Calculated properties

According to LDA, KLaS2 [P63/mmc] has a shear modulus (Hill average) of 24.83 GPa, a Young's modulus (Hill average) of 62.82 GPa, an elastic constant C11 of 87.21 GPa, an elastic constant C12 of 31.69 GPa and an elastic constant C13 of 25.82 GPa.